Calculated properties

HSE06 gives the (110) ScSeS surface [C2/m] (14.5 Å thick film) a computed band-gap energy of 1.5 eV. rev-vdW-DF2 predicts that the (100) Bi2Y2Ba2S surface [I4/mmm] (10.3 Å thick film) has a computed band-gap energy of 0.0 eV. PBEsol gives a (11-20) slab of Ca2SF2 (film thickness ~10 Å, plane indexed on the ordered lattice) a computed band-gap energy of 3.1 eV. MS0 gives Hg2MgCaAs2 [P1] a computed band-gap energy of 0.0 eV. LC-ωPBE gives ZnSiO3 [R3c] a computed band-gap energy of 11.7 eV. HSE06 predicts that the (10-10) surface of InAl2P2As [P63mc] (3.5 Å film) has a computed band-gap energy of 2.6 eV. HISS gives Sn4PbS5 [I4] (remark: doubtful: the cells may differ in a second way, such as a distortion that only some of them made, so their differences needn't come from the stated change) a computed band-gap energy of 0.6 eV. HISS predicts that the (11-20) RhCoLa2O6 surface [R-3] (11.2 Å thick film) has a computed band-gap energy of 2.5 eV. PBEsol+DMFT gives a (010) slab of Fe2Ti4As3 (~11 Å thick ({10-10} of the parent hexagonal lattice)) a computed band-gap energy of 0.0 eV. HSE06 gives ZnHgBe2Te4 [Cm] a computed band-gap energy of 1.5 eV. HSEsol predicts that the (11-20) Ca3N2 surface [P-3m1] (7.7 Å thick film) has a computed band-gap energy of 1.3 eV. Measurements on bulk Ca3N2 (α, anti-bixbyite, Ia-3) find a band gap of 1.55 eV. HSE06 predicts that Cu6Co [R-3] has a computed band-gap energy of 0.0 eV. HSE06 gives the (010) Al2InB2As5 surface [Cm] (7.5 Å thick film) a computed band-gap energy of 1.5 eV. r2SCAN predicts that the (10-10) Ga6SbAs5 surface [P31m] (6.1 Å thick film) has a computed band-gap energy of 0.9 eV. HSE06 predicts that CoAgTe2 [R-3m] has a computed band-gap energy of 0.0 eV. HISS predicts that the (100) In2BaTe4 surface [I422] (8.5 Å thick film) has a computed band-gap energy of 2.5 eV. HISS+SOC gives CuAgCs2Br6 [I4/mmm] a computed band-gap energy of 1.0 eV. PBEsol gives Ge5Sn2C [Cmm2] a computed band-gap energy of 0.0 eV. PBEsol gives the (101) AgNi2La2 surface [P4/mbm] (11.8 Å thick film) a computed band-gap energy of 0.0 eV. PBEsol gives Bi2Pd4Ca3 [C2/m] a computed band-gap energy of 0.0 eV. HSE06 gives the (100) CoSi surface [Pnma] (10.6 Å thick film) a computed band-gap energy of 0.0 eV. PBEsol predicts that the (10-10) Co2Y3 surface [P-3m1] (11.9 Å thick film) has a computed band-gap energy of 0.0 eV. r2SCAN-L gives the (001) Al2NiLu surface [Cmcm] (16.9 Å thick film) a computed band-gap energy of 0.0 eV. r2SCAN0 gives AuBa4PTeS [Pm] a computed band-gap energy of 1.7 eV. HSE06 predicts that the (010) MoTaN surface [Cm] (5.9 Å thick film) has a computed band-gap energy of 0.0 eV. HLE16 gives the (010) HfBaSe3 surface [Cmcm] (10.7 Å thick film) a computed band-gap energy of 0.8 eV. HSEsol gives Ga4SiO8 [C2/m] a computed band-gap energy of 4.5 eV. r2SCAN gives the (11-20) surface of Ba2MgAu [R3m] (19.0 Å film) a computed band-gap energy of 0.0 eV. PBEsol predicts that Bi2ScSeS3Cl [Cm] has a computed band-gap energy of 1.4 eV. r2SCAN predicts that the (110) Ni4PtFeMn4 surface [P4/m] (18.8 Å thick film) has a computed band-gap energy of 0.0 eV. HSE06 gives the (100) surface of Y3Pd2 [P4/mbm] (7.7 Å film) a computed band-gap energy of 0.0 eV. HSEsol gives the (110) PtGe2 surface [Pnnm] (8.5 Å thick film) a computed band-gap energy of 0.0 eV. In the lab, bulk PtGe2 (Pnnm) shows a band gap of 0 eV (metallic, no gap).